DFT results

We ran DFT-PBEsol on a (001)-oriented film of NiFe2Se4 (about 10 Å thick, with S for the outermost Se) and found that its DOS within ~0.2 eV of E_F is 0.904 states/eV per atom, its spin polarisation in the vicinity of the Fermi level is -10.92 % and its maximum spin magnetic moment on a single atom is 1.908 μ_B.
We ran DFT-HSE06 on Mg5IrPd4 in P4/mmm and found that its DOS within ~0.2 eV of E_F is 0.237 states/eV per atom.
When the (100) surface of V3W2Mo3 in Immm, no. 71 (6.1 Å film) is calculated with DFT-r2SCAN, the DOS within ~0.2 eV of E_F is 0.917 states/eV per atom.
We ran DFT-PBEsol on the (110) surface of RhCo3 in P4/mmm, no. 123 (5.4 Å film) and found that its DOS within ~0.2 eV of E_F is 1.581 states/eV per atom, its spin polarisation in the vicinity of the Fermi level is -57.07 % and its maximum spin magnetic moment on a single atom is 1.907 μ_B.
We ran DFT-HSE06 on the (11-20) surface of MgScS2 in R-3m, no. 166 (3.6 Å film) and found that its DOS within ~0.2 eV of E_F is 0.622 states/eV per atom.
When the (110) surface of AgCu2Al in P4mm, no. 99 (8.7 Å film) is calculated with DFT (LDA), the DOS within ~0.2 eV of E_F is 0.362 states/eV per atom.
We ran DFT-PBEsol on the (001) surface of In2Sn in C2/m, no. 12 (13.0 Å film) and found that its DOS within ~0.2 eV of E_F is 0.466 states/eV per atom.
When a (0001) film of Ca (about 13 Å thick) is calculated with DFT-HSE06, the DOS within ~0.2 eV of E_F is 0.987 states/eV per atom.
When Cu2SiTe3 in Imm2, no. 44 is calculated with vdW-DF3-opt1, the DOS within ~0.2 eV of E_F is 0.133 states/eV per atom.
We ran DFT-r2SCAN on the (100) surface of Co2PtNi8 in C2/m (12.3 Å film) and found that its DOS within ~0.2 eV of E_F is 1.067 states/eV per atom, its spin polarisation in the vicinity of the Fermi level is -72.34 % and its maximum spin magnetic moment on a single atom is 2.193 μ_B.
When MnFe8 in I4/mmm, no. 139 is calculated with SOGGA, the DOS within ~0.2 eV of E_F is 1.026 states/eV per atom, the spin polarisation in the vicinity of the Fermi level is 46.50 % and the maximum spin magnetic moment on a single atom is 2.084 μ_B.
We ran DFT-HSE06 on NbRh in P4/mmm, no. 123 and found that its DOS within ~0.2 eV of E_F is 0.674 states/eV per atom and its average Fermi velocity is 7.284 10⁵ m/s.
When the (110) surface of Ta2MoGa in P4/mmm, no. 123 (9.4 Å film) is calculated with DFT-r2SCAN, the DOS within ~0.2 eV of E_F is 0.686 states/eV per atom.
We ran DFT (LDA) on a (100)-oriented film of CaAu2Si2 (about 11 Å thick, with Ag for the outermost Au) and found that its DOS within ~0.2 eV of E_F is 0.401 states/eV per atom.
When the (110) surface of Au2Ag7Ga2 in C2/m, no. 12 (4.6 Å film) is calculated with DFT-HSE06, the DOS within ~0.2 eV of E_F is 0.269 states/eV per atom.
We ran r2SCAN+D3(BJ) on LaTe2S in Cmcm, no. 63 and found that its DOS within ~0.2 eV of E_F is 0.157 states/eV per atom.
When the (110) surface of TiRuCoAl in F-43m, no. 216 (6.3 Å film) is calculated with DFT-r2SCAN (remark: doubtful: the k-mesh, or the interpolation on it, may be too coarse), the DOS within ~0.2 eV of E_F is 0.732 states/eV per atom.
When Ni3AsS in Pmc2_1, no. 26 is calculated with MS-PBEl, the DOS within ~0.2 eV of E_F is 0.714 states/eV per atom.
When Ti3Se in Cmcm is calculated with DFT-HSE06, the DOS within ~0.2 eV of E_F is 0.398 states/eV per atom.
When the (110) surface of B2 VRu (12.6 Å film) is calculated with DFT-HSE06, the DOS within ~0.2 eV of E_F is 0.929 states/eV per atom.
We ran DFT-r2SCAN on the (11-20) surface of Ru2Co3Ni in P3m1, no. 156 (5.2 Å film) and found that its DOS within ~0.2 eV of E_F is 1.126 states/eV per atom, its spin polarisation in the vicinity of the Fermi level is -26.54 % and its maximum spin magnetic moment on a single atom is 2.063 μ_B.
When the (110) surface of L21 ZrPd2In (9.2 Å film) is calculated with WC, the DOS within ~0.2 eV of E_F is 0.724 states/eV per atom.
When the (110) surface of Zr3RuO in Cmcm, no. 63 (6.3 Å film) is calculated with HSE12, the DOS within ~0.2 eV of E_F is 0.297 states/eV per atom.
When the (110) surface of MgZr4Zn in P4/mmm (8.9 Å film) is calculated with DFT-r2SCAN, the DOS within ~0.2 eV of E_F is 1.095 states/eV per atom.